First-principles data

- glassy Ga0.4In0.31Hf0.29O1.65: r2SCAN+rVV10 (remark: a learned potential made the glass) Cahill-Pohl minimum thermal conductivity at 300 K 0.91 W/(m K), Cahill-Pohl minimum thermal conductivity at high temperature 1.0 W/(m K), longitudinal speed of sound 4.84 km/s, transverse speed of sound 2.51 km/s
- melt-quenched amorphous Fe0.64B0.22Si0.14: r2SCAN meta-GGA (remark: a learned potential made the glass) density 6.76 g/cm³
- glassy Al0.47Hf0.35Si0.18O1.77: r2SCAN+rVV10 (remark: a learned potential made the glass) mean Born charge (Al) 2.90 e, mean Born charge (Hf) 4.66 e, mean Born charge (O) -2.03 e, mean Born charge (Si) 3.34 e
- amorphous Si40N35H25 at 2.355 g/cm³: r2SCAN+rVV10 (remark: a learned potential made the glass; this method failed its lab check; its conductivities tend to be low) Allen-Feldman thermal conductivity (100 K) 0.360 W/(m K), Allen-Feldman thermal conductivity (150 K) 0.541 W/(m K), Allen-Feldman thermal conductivity (200 K) 0.676 W/(m K), Allen-Feldman thermal conductivity (250 K) 0.776 W/(m K), Allen-Feldman thermal conductivity (400 K) 0.957 W/(m K), Allen-Feldman thermal conductivity (500 K) 1.02 W/(m K)
- glassy aluminum hafnium oxynitride (Al0.7Hf0.3O0.842N0.538): r2SCAN with HSE06's shift (remark: a learned potential made the glass) calculated Tauc gap 4.173 eV, refractive index at 633 nm 2.034
- glassy Ta0.67Ge0.33O2.33: r2SCAN+rVV10 (remark: a learned potential made the glass; this method failed its lab check; its conductivities tend to be low) Allen-Feldman thermal conductivity (600 K) 0.729 W/(m K)
- glassy Hf0.9Nb0.1Ox: r2SCAN+rVV10 (remark: a learned potential made the glass) Cahill-Pohl minimum thermal conductivity at 300 K 0.92 W/(m K), Cahill-Pohl minimum thermal conductivity at high temperature 1.0 W/(m K), longitudinal speed of sound 4.76 km/s, transverse speed of sound 2.46 km/s
- glassy Si0.87K0.13Ox: r2SCAN+rVV10 (remark: a learned potential made the glass) harmonic heat capacity (100 K) 0.289 J/(g K), harmonic heat capacity (150 K) 0.431 J/(g K), harmonic heat capacity (200 K) 0.550 J/(g K), harmonic heat capacity (250 K) 0.649 J/(g K), harmonic heat capacity (300 K) 0.732 J/(g K), harmonic heat capacity (400 K) 0.860 J/(g K)